Computed values

Ba2HfZrO6 (space group Fm-3m), -3% biaxial strain in the (001) plane by r2SCAN → volume 14.0 Å³ per atom
1T-VSe<sub>2</sub>, +2% uniaxial strain parallel to [0001] by PBEsol+DMFT → max. long-lived d moment (PM state) 0.618 μ_B, largest instantaneous d-shell magnetic moment 1.926 μ_B, mass enhancement m*/m 1.607
rhombohedral LuAlB<sub>2</sub>O<sub>6</sub> (space group R-3) by PBEsol → G<sub>VRH</sub> 92.27 GPa, Hill Young's modulus E<sub>H</sub> 237.1 GPa, elastic stiffness constant C<sub>11</sub> 388.1 GPa, elastic stiffness constant C<sub>12</sub> 132.9 GPa, elastic stiffness constant C<sub>13</sub> 110.3 GPa
hexagonal Hf<sub>2</sub>Zr<sub>3</sub>NbN<sub>6</sub> (space group P-6m2) by r2SCAN+rVV10 → density of states within about 0.4 eV of the Fermi energy 0.282 states/eV per atom